DFT results

monoclinic Ac1 K1 Sr2 Te4 (P2/m) | r2SCAN+SOC | r2SCAN gap with the coupling: 1.27 eV
monoclinic Al1 Na1 P3 Sr2 (C2/m) | r2SCAN+SOC | r2SCAN gap with the coupling: 0.55 eV
monoclinic Ag1 Be2 Cs1 F6 (C2/c) | r2SCAN+SOC | r2SCAN gap with the coupling: 3.76 eV
C9H12N8 (P-1) | r2SCAN+SOC | r2SCAN gap with the coupling: 3.16 eV